Computed values

* BiF3 (Fm-3m): SevenNet-l3i5 (machine-learned potential) formation energy -2.2 eV/atom [experimental value: formation enthalpy -910.4 kJ/mol (cubic, 298 K)]
* SnS₂ (tin disulfide), freestanding sheet: HSE03 calculated band gap 2.2 eV